r2SCAN with HSE06 band edges run on AuPt on amorphous SiO2 (remark: a learned potential made the glass; doubtful) finished: hole barrier height = 4.20 eV
r2SCAN with hybrid band edges run on Lu₀.₉La₀.₁O₁.₅ on a GaN substrate (remark: a learned potential made the glass) finished: hole injection barrier = 0.970 eV
r2SCAN with HSE06 band edges run on Ir₃Sb/Al₂O₃ interface (remark: a learned potential made the glass; doubtful) finished: hole barrier height = 3.69 eV
r2SCAN with HSE06 band edges run on Hf₃V/ZrO₂ interface (remark: a learned potential made the glass; doubtful) finished: hole barrier height = 4.17 eV